## dissociation of gaseous BCl2(NH3)⁺ into BCl(NH3) and Cl⁺
ωB97M-V//ωB97X-D3(BJ) results
remark: not checked against measurements
dissociation energy at 0 K: 11.79 eV

## SiH3(NiPr2) on an a-SiO2 surface with an OH density of 4.1 nm⁻², 0.69 intact molecules per nm²
RPBE-D3//r2SCAN+rVV10 results
remark: the same calculation in r2SCAN+rVV10 missed its lab check; one small patch, and a learned potential made the glass; the surface is metastable, as it has a lower form; at best metastable, as a reacted form is lower in r2SCAN+rVV10
adsorption energy (negative if bound): -0.87 eV

## amorphous Ga-Zn oxide (Ga:Zn = 1:2), Ga atom (bonded to 4 O; 3.27 Å from the defect) at interstitial H (charge +1; as a hydroxyl; nearest metals Zn at 2.3 Å, Ga at 2.4 Å, Ga at 2.8 Å, Zn at 3.0 Å and Zn at 3.1 Å)
LAK on r2SCAN geometries results
remark: such values missed their lab check; a learned potential made the glass; includes a lasting rearrangement of the glass
quadrupole coupling C_Q of ⁷¹Ga: -20.4 MHz

## the gas-phase reaction [Ga(NHtBu)3]2 → 2 Ga(NHtBu)3
PBE0-D3(BJ) results
remark: not checked against measurements
dissociation enthalpy at 298 K: 168.1 kJ/mol
reaction entropy at 298 K and 1 bar: 249 J/(mol K)

## aluminium nitride, molybdenum-for-aluminum substitution
r2SCAN results
distance from the Mo atom to its nearest neighbour, N (charge +1): 1.98 Å
displacement of the Mo atom from the lattice site (charge +1): 0.16 Å
distance from the Mo atom to its nearest neighbour, N (charge -1): 2.08 Å
displacement of the Mo atom from the lattice site (charge -1): 0.15 Å
distance from the Mo atom to its nearest neighbour, N (charge -2): 2.15 Å
displacement of the Mo atom from the lattice site (charge -2): 0.24 Å

## isolated neutral Li–Ar atom pair, state: lowest found, energy reference: free atoms
scalar-relativistic r2SCAN results
remark: not checked against measurements
interaction energy (0.25 Å apart): 909.7 eV
interaction energy (0.3 Å apart): 632.1 eV
interaction energy (0.35 Å apart): 448.8 eV
interaction energy (0.4 Å apart): 324.9 eV
interaction energy (0.45 Å apart): 240.0 eV
interaction energy (0.5 Å apart): 181.4 eV

## an adlayer of CHC on Si/Ti-terminated Ti5Si3(0001), 1.44 nm² cell
r2SCAN+rVV10//rev-vdW-DF2 results
remark: not checked against measurements; run without spin, with rev-vdW-DF2's change with spin added
mean formation energy per adsorbate (4.2 per nm², against CH4(g) and H2(g)): 2.31 eV

## titanium disilicide (Fddd), randomly placed B atoms on Si sites, c = 11.9/100 per lattice site, or 18% relative to Si sites only
PBEsol results
root-mean-square displacement of the atoms from their lattice sites: 0.30 Å
largest principal strain against the perfect crystal at equal volume (in any cell, uncertain by up to 2 points): 0.8 %

## Σ3 (111)[1-10] symmetric tilt grain boundary in rock-salt MgO
r2SCAN results
remark: from thin grains and few k-points, so it can be tenths of an eV off
highest occupied level relative to the bulk valence band maximum: 0.36 eV
lowest empty level relative to the bulk conduction band minimum: 0.00 eV

## aqueous half-reaction [Cu(C2F3O2)(H2O)5]⁺ + e⁻ ⇌ [Cu(C2F3O2)(H2O)3] + 2 H2O, ligand, in any protonation state: trifluoroacetate
PBE0-D3(BJ)/SMD//B3LYP-D4 with no outer waters and a literature proton hydration energy results
remark: the same calculation in ωB97M-V/SMD missed its lab check; the method's mean absolute error on like measurements is 0.38 V
standard reduction potential vs SHE: 0.33 V

## amorphous Al2O3 with 7.2 OH per nm², reaction [C2H3O2]* + Mo(cht)(CO)3 → [C2H3O2]Mo(cht)(CO)2* + CO (Mo(cht)(CO)3 = tricarbonyl(cycloheptatriene)molybdenum) at a full inhibitor layer of acetic acid (bound by AcOH + OH* → C2H3O2* + H2O; 5.4 per nm²), less one molecule per cell,, 1.11 nm² cell
HSE06-D3(BJ)//r2SCAN+rVV10 results
remark: not checked against measurements; from a constrained structure, not a true saddle; one patch of a glass that a learned potential made; the reference layer relaxed to a lower form; the slab has a lower form
transition-state energy (relative to the separated reactants): 0.91 eV
activation barrier (from the adsorbed state): 1.82 eV

## fluorine-terminated m-ZrO2(-111) with a F surface density of 18.0 nm⁻², ligand transfer F* + GaCl3 → Cl* + GaFCl2, which hands Cl to a top Zr atom (originally bonded to 5 F and 3 O), 1.33 nm² surface cell
RPBE//r2SCAN+rVV10 results
remark: not checked against measurements; the starting site has a lower form; the surface is metastable, as it has a lower form
adsorption energy before reaction (negative if bound): 0.36 eV

## the reaction CN* → C* + N* on Co(0001)
RPBE//rev-vdW-DF2 results
remark: not checked against measurements
reaction energy (each species adsorbed separately): 0.56 eV

## gallium zinc oxide (amorphous, 1 Ga per 5 Zn), Zn atom (neighbours O at 1.89, 1.97 and 2.04 Å; nearest metal Ga at 2.61 Å; 2.54 Å from the defect) at an O vacancy holding one H (charge 0; as H on metal; the missing O was bonded to 2 Ga and 1 Zn; nearest metals Ga at 1.9 Å, Ga at 2.0 Å, Ga at 2.5 Å, Zn at 2.5 Å and Zn at 3.1 Å)
HSE06 on r2SCAN geometries results
remark: a learned potential made the glass; this form is never the stable one in HSE06
net s spin on the atom (in its PAW sphere): 0.026 electrons
net p spin on the atom (in its PAW sphere): 0.027 electrons
net d spin on the atom (in its PAW sphere): 0.032 electrons

## asymmetric Σ27 35.4° (1 -4 1)/(-11 -4 5) GB in CsCl-type NiAl with Ni on Al sites, most stable configuration found, antisite areal density 1.92 nm⁻²
r2SCAN + Landauer transport results
remark: this method missed its lab check on pure metals' clean boundaries
specific resistance: 0.792 fΩ m²
mean electron reflection probability (incident from the (1 -4 1) grain): 43.9 %
mean electron reflection probability (incident from the (-11 -4 5) grain): 45.3 %
Landauer conductance per area: 0.5629 ×10¹⁵ S/m²

## bare Ru(0001) slab, reaction Hf(NMe2)4 → C8H23HfN4* + H* (by C-H scission; Hf(NMe2)4 = tetrakis(dimethylamido)hafnium) at a full inhibitor layer of trichloro(propyl)silane (bound by Si(nPr)Cl3 → SiC3H7Cl* + 2 Cl*; 1.3 per nm²), less one molecule per cell,, 1.57 nm² supercell
r2SCAN+rVV10 results
remark: the inhibitors move aside, over an unknown barrier
reacting C-H distance at the transition state: 1.53 Å
reacting H-Ru distance at the transition state: 1.66 Å
reacting C-Ru distance at the transition state: 2.29 Å

## the gas-phase dissociative ionization e⁻ + TiOI → TiO⁺ + I + 2 e⁻
CCSD(T)//ωB97X-D3(BJ) results
remark: not checked against measurements; some of this molecule's thresholds have a large triples correction
thermochemical threshold energy at 0 K: 10.12 eV

## tetragonal (P42/nmc) ZrO2 with La on 6.25% of the cation sites, compensating vacancies on 1.56% of the O sites and uncompensated vacancies on 1.56% of the O sites, stress-free, one quasi-random Zr30La2O62 cell
r2SCAN+rVV10 results
remark: not checked against measurements
Hill bulk modulus: 172 GPa
Hill shear modulus: 64 GPa

## Ge–H bond cleavage by F⁻ in the germanium cluster model GeH(GeH3)2–H in aqueous solution, 4 extra explicit H2O, [etchant] = 1 M, direct route, no adduct
ωB97M-V/SMD//B3LYP-D4 results
remark: this method missed its lab check
Gibbs energy of the reactant complex relative to the separated reactants (25 °C): 31.0 kJ/mol
Gibbs energy of the transition state relative to the separated reactants (Ge-F forms, Ge-H breaks and H transfer, 25 °C): 170.9 kJ/mol
Gibbs energy of the product complex relative to the separated reactants (25 °C): 48.0 kJ/mol

## H-passivated Si0.25Ge0.75(001)-2×1, except at the reaction site, reaction SiH2Cl2(g) → SiH2Cl* + Cl* (dissociative adsorption) at the two atoms of one dimer (bare Si and bare Si), 2.51 nm² surface cell
HSE06-D3(BJ)//r2SCAN+rVV10 results
remark: r2SCAN+rVV10 missed its lab check on barriers; one random arrangement of the alloy
activation barrier (from the adsorbed state): 0.13 eV
transition-state energy (relative to the separated reactants): -0.47 eV
reverse barrier: 2.06 eV
overall barrier (largest rise from any state to a later one): 0.13 eV

## SrRuO3/t-KNbO3 (P4mm)/SrRuO3 (001) junction with SrO-terminated electrodes at zero bias (short circuit), 17 cation planes thick, ending in NbO2, cubic perovskite SrRuO3 strained to fit the film, abrupt single-domain model, planes counted from the interface that the polarization points away from
r2SCAN+rVV10 results
remark: not checked against measurements
density of states at the Fermi level in cation plane 13: 0.36 per eV per cation
density of states at the Fermi level in cation plane 14: 0.0062 per eV per cation
density of states at the Fermi level in cation plane 15: 0.45 per eV per cation
density of states at the Fermi level in cation plane 16: 0.0075 per eV per cation
density of states at the Fermi level in cation plane 17: 0.51 per eV per cation

## reaction Ir(cod)(Cp)* → Ir(cyclo[CCHCHCHCH])(cod)* + H* on Ir(111), cod: 1,5-cyclooctadiene
harmonic transition-state theory on rev-vdW-DF2 results
remark: this method missed its lab check on barriers; the barrier may be too low, as DFT didn't follow the whole path
log10 of the forward rate constant in s⁻¹ (200 °C): 12.9
log10 of the forward rate constant in s⁻¹ (300 °C): 12.8
log10 of the forward rate constant in s⁻¹ (400 °C): 12.8
log10 of the backward rate constant in s⁻¹ (300 °C, per site at unit coverages): -11.5
log10 of the reaction probability per collision from the gas (300 °C): 0.0

## isolated neutral N–Lu atom pair, state: lowest found, energy reference: free atoms
scalar-relativistic MP2 results
remark: not checked against measurements
interaction energy (0.6 Å apart): 406.9 eV
interaction energy (0.7 Å apart): 228.0 eV
interaction energy (0.8 Å apart): 127.3 eV
interaction energy (0.9 Å apart): 71.03 eV
interaction energy (1.3 Å apart): 4.813 eV
interaction energy (1.5 Å apart): -1.940 eV

## isolated neutral Ba–Ba diatomic system, different orbitals for different spins, lowest state found
scalar-relativistic r2SCAN results
net number of unpaired spins (1 Å apart): 2
net number of unpaired spins (1.1 Å apart): 2
net number of unpaired spins (1.2 Å apart): 2
net number of unpaired spins (1.3 Å apart): 4
net number of unpaired spins (1.4 Å apart): 6
net number of unpaired spins (1.5 Å apart): 6